r2SCAN+SOC gives AgY2AsTe2 [I-4m2] a mh* (harmonic average over directions) of 0.662 m₀.
r²SCAN predicts that In2PbBr6 [R3] has a volume of 34.1 A^3/atom.
r²SCAN predicts that YZrTaO6 [P4_2nm] has a theoretical smallest valence-to-conduction band gap at the same k-point of 3.891 eV.
PBEsol+D3(BJ) predicts that Ga2GeSe [I-42d] has an average electron effective mass of 0.03 m₀.